{"formula": "trigonal ordered Cd₀.₁₂₅Zn₀.₈₇₅S₀.₈₇₅Se₀.₁₂₅", "sg": "P3m1", "case": "bromine on the selenium site, substitution level 1/4", "xc": "PET-OMat-S (machine-learned potential)", "energy of substitution [eV]": -0.2}
{"formula": "Sc2RuZn2", "sg": "I4/mmm", "case": "(101) surface, 9.4 Å film", "xc": "HSE12s", "calculated bandgap energy [eV]": 0.0}
{"formula": "orthorhombic Pd₂Au₅Ag", "sg": "Pbam", "case": "copper on the silver site, substitution level 1/4", "xc": "GGA-PBEsol", "density of states N(E) averaged over approximately EF ± 0.4 eV [states/eV per atom]": 0.372}
{"formula": "cubic Rb₂NaRuF₆ (110) surface", "sg": "Fm3̄m", "case": "t_film = 9.0 Å", "xc": "GGA-PBEsol", "calculated bandgap energy [eV]": 0.0}
{"formula": "Zn2Si3O8", "sg": "C2/m", "case": "N substituting for O (site 1 of 4), 1 in 24", "xc": "vdW-DF-cx", "remark": "doubtful: it includes the strain energy of another functional's geometry", "energy of substitution [eV]": 4.1}
{"formula": "CsCl-type CoGa", "case": "iron on the gallium site, substitution level 1/16", "xc": "GGA-PBEsol", "density of states N(E) averaged over approximately EF ± 0.4 eV [states/eV per atom]": 0.603, "electron spin polarization in an energy window around EF [%]": 7.39, "net μ_spin per cell [μ_B]": 7.096, "maximum site-projected spin moment [μ_B]": 2.858}
{"formula": "InGa2N2As", "sg": "P3m1", "case": "neutral As-on-In antisite (site 1 of 2), 48-atom cell", "xc": "r2SCAN meta-GGA", "remark": "doubtful", "net μ_spin per cell [μ_B]": 0.000}
{"formula": "Sr2ZnS3", "sg": "Pnma", "case": "As substituting for S (site 2 of 3), 1 in 24", "xc": "r2SCAN+D3(BJ)", "remark": "doubtful: it includes the strain energy of another functional's geometry", "energy of substitution [eV]": 3.3}
{"formula": "rhombohedral Cs₅CuSb₂", "sg": "R3̄m", "xc": "MACE-MPA-0+D3(BJ) (machine-learned potential)", "volume per atom [Å^3/atom]": 43}
{"formula": "monoclinic La₂YGa₃N₆", "sg": "C2", "xc": "WC", "remark": "doubtful: it includes the strain energy of another functional's geometry", "ΔE_mix vs. P3121 LaGaN₂ and P3121 YGaN₂ [meV/atom]": 2.868}
{"formula": "Ba2TiMoO6", "sg": "I4/mmm", "xc": "GGA-PBEsol", "density of states N(E) averaged over approximately EF ± 0.4 eV [states/eV per atom]": 0.327}
{"formula": "monoclinic Ca₃YZr₂N₆ (010) surface", "sg": "C2/m", "case": "t_film = 10.0 Å", "xc": "DFT-LDA", "density of states N(E) averaged over approximately EF ± 0.2 eV [states/eV per atom]": 0.642}
{"formula": "Co2Pt2Ni5", "sg": "C2/m", "case": "(001) surface, 10.8 Å film", "xc": "r2SCAN meta-GGA", "surface energy γ [J m⁻²]": 2.2}
{"formula": "monoclinic SrMg₃Cu (110) surface", "sg": "P2₁/m", "case": "t_film = 8.1 Å", "xc": "r2SCAN meta-GGA", "surface energy γ [J m⁻²]": 0.7}
{"formula": "monoclinic Fe₂PtCo₅Ni", "sg": "Cm", "xc": "GGA-PBEsol", "density of states N(E) averaged over approximately EF ± 0.4 eV [states/eV per atom]": 1.097, "electron spin polarization in an energy window around EF [%]": -47.57, "maximum site-projected spin moment [μ_B]": 2.623, "ΔE_mix vs. C2/m Fe₂PtNi₆ and C2/m Fe₂PtCo₆ [meV/atom]": 1.682}
{"formula": "monoclinic InAl₄BP₆", "sg": "Cm", "xc": "HSE06 hybrid DFT", "avg. distance from Al to its 4 NNs [Å]": 2.366}
{"formula": "monoclinic ordered In₀.₄Al₀.₆P₀.₄As₀.₆", "sg": "C2", "xc": "GGA-PBEsol", "volume per atom [Å^3/atom]": 24}
{"formula": "PtAu3", "sg": "I4/mmm", "case": "(100) surface, 4.1 Å film", "xc": "r2SCAN meta-GGA", "density of states N(E) averaged over approximately EF ± 0.2 eV [states/eV per atom]": 0.547}
{"formula": "Cs2U2O7", "sg": "C2/m", "case": "Ba substituting for Cs, 25% Ba", "xc": "HSE06 hybrid DFT", "calculated largest Eg near the Fermi energy [eV]": 1.720, "calculated ε(lowest unoccupied) − ε(highest occupied) [eV]": 1.002, "net μ_spin per cell [μ_B]": 1, "maximum site-projected spin moment [μ_B]": 1.024}
{"formula": "tetragonal CrGaAl₂", "sg": "I4/mmm", "case": "neutral gallium antisite on the chromium site, simulation box of 32 atoms", "xc": "optB88-vdW", "density of states N(E) averaged over approximately EF ± 0.4 eV [states/eV per atom]": 0.404, "electron spin polarization in an energy window around EF [%]": 4.96, "net μ_spin per cell [μ_B]": 3.005, "maximum site-projected spin moment [μ_B]": 2.015}
{"formula": "W8Mo", "sg": "I4/mmm", "case": "neutral W vacancy (next to 2 Mo and 6 W), 27-atom cell, W-rich", "xc": "r2SCAN+SOC", "remark": "doubtful", "defect formation enthalpy ΔHf [eV]": 3.8}
{"formula": "ScSe", "sg": "P-6m2", "case": "(11-20) surface, 5.4 Å film", "xc": "HSE06 hybrid DFT", "calculated bandgap energy [eV]": 0.0}
{"formula": "tetragonal MoPt₂Cu (110) surface", "sg": "P4/mmm", "case": "t_film = 3.9 Å", "xc": "GGA-PBEsol", "remark": "doubtful", "density of states N(E) averaged over approximately EF ± 0.2 eV [states/eV per atom]": 1.046}
{"formula": "Zn2SeTe", "sg": "R3m", "case": "neutral Te-on-Zn antisite (next to 1 Se and 3 Te), 28-atom cell", "xc": "GGA-PBEsol", "calculated largest Eg near the Fermi energy [eV]": 0.542, "calculated ε(lowest unoccupied) − ε(highest occupied) [eV]": 0.542, "experiment": "undoped ZnSe0.5Te0.5 (alloy, F-43m): band gap = 2.12 eV"}